monoclinic Mg18Cd5SnTe24 in P2, monoclinic, (001) slab by DFT-r2SCAN → E_surf 0.31 J m⁻²
Ga7Al7BiAs13 in R3, (12-38) surface by DFT-r2SCAN → E_surf 0.74 J m⁻²
hexagonal RhTe in P63/mmc, hexagonal, (20-21) slab by r²SCAN+rVV10 → E_surf 0.72 J m⁻²
rhombohedral InSn4Te2 in R3m, rhombohedral, (01-15) slab by DFT-r2SCAN → E_surf 0.47 J m⁻²
orthorhombic GaAl3Sb4 in Pmn21, orthorhombic, (010) slab by r²SCAN+rVV10 → E_surf 0.63 J m⁻²
monoclinic Li4Sc3Zr7Co8Cu3Sn6Sb4 in Cm, monoclinic, (001) slab, spin-restricted by DFT-r2SCAN (remark: may be polar) → E_surf 1.66 J m⁻²
tetragonal TiB2 in I41/amd, tetragonal, (112) slab by DFT-PBEsol → E_surf 3.51 J m⁻²
monoclinic LiGdHg7Zn7Se8S8 in Cm, monoclinic, (101) slab by r²SCAN+rVV10 → E_surf 0.52 J m⁻²
Al2TiO5 in Cc, (31-1) surface by DFT-r2SCAN → E_surf 1.58 J m⁻²
monoclinic Cu7Au5 in C2/m, monoclinic, (110) slab by DFT-r2SCAN → E_surf 1.31 J m⁻²
ZrWCo4 in F-43m, (311) surface by DFT-r2SCAN → E_surf 2.59 J m⁻²
tetragonal Hf2Ru4SnSi in P4/mmm, tetragonal, (100) slab by DFT-r2SCAN → E_surf 2.25 J m⁻²
CsCl-type RhIn in Pm-3m, cubic, (211) slab by DFT-r2SCAN → E_surf 1.36 J m⁻²
orthorhombic TiP2 in Pnma, orthorhombic, (210) slab by DFT-r2SCAN → E_surf 1.10 J m⁻²
monoclinic TiFe14Co26Ni4Cu2Ga16Ge in Pm, monoclinic, (001) slab by DFT-r2SCAN → E_surf 1.32 J m⁻²
Na2Dy8Ge6O24(O2) in P-3, (0001) surface by DFT-r2SCAN → E_surf 0.66 J m⁻²